Simulation summary

Ca2SnO4 (Pbam), electrons | HSE06+SOC | S at carrier concentration 1e+18 cm⁻³ and T = 300 K: -371 μV K⁻¹ | S at carrier concentration 1e+19 cm⁻³ and T = 300 K: -183 μV K⁻¹ | S at carrier concentration 1e+20 cm⁻³ and T = 300 K: -54 μV K⁻¹
Ti5GeSb2 (#140) | r2SCAN | F_vib(50 K): 36 meV atom⁻¹ | F_vib(100 K): 33 meV atom⁻¹ | F_vib(200 K): 18 meV atom⁻¹ | F_vib(298 K): -8 meV atom⁻¹ | F_vib(600 K): -130 meV atom⁻¹ | F_vib(1000 K): -350 meV atom⁻¹
chalcopyrite AgGaS2 (I-42d) | r2SCAN (remark: signs depend on the cell's orientation) | nonlinear optical coefficient d14: 15.4 pm/V
IrRu7O16 (#71), T = 300 K | r2SCAN | median mean free path (MFP) of heat-conducting phonons: 190 nm | median group velocity of heat-carrying phonons: 4.0 km s⁻¹ | median lifetime of the phonons responsible for heat conduction: 40 ps
RuTaSb (#216), T = 300 K | r2SCAN | third-order anharmonic force in classically sampled thermal configurations as a percent of the harmonic force: 11 | four-phonon percentage of the total scattering rate of heat-carrying phonons: 3 | percentage contribution of tunneling to thermal conductivity: 0.00
Ca4GeS5 (I4) | r2SCAN | wavenumber of the most intense Raman band: 257 cm-1 | percentage contribution of the strongest mode to the total integrated Raman intensity: 28 | scattering efficiency per unit path length and solid angle of the strongest Raman peak: 1200 ×10⁻⁹ per cm per sr | Raman efficiency summed over all modes: 4500 ×10⁻⁹ per cm per sr | average electronic permittivity εel: 5.67
SrCo3(PO4)3 (Imma), at 300 K | r2SCAN+U | ω at 50% κph accumulation (100 nm grains): 80 cm-1 | ω at 90% κph accumulation (100 nm grains): 237 cm-1
VAgF6 (#12) | r2SCAN+SOC (remark: The undoped crystal's own electrons and holes change the coefficient by 10 μV/K or more up to 10¹⁹ per cm³ at 900 K, and the second set's often at heavier doping and lower temperature too. Those values hang on the gap, and on giving electrons and holes the same relaxation time. r2SCAN usually makes a gap too narrow. HSE06 gives these bands a gap of 2.10 eV) | S_undoped(600 K): 724 μV K⁻¹ | S_undoped(900 K): 526 μV K⁻¹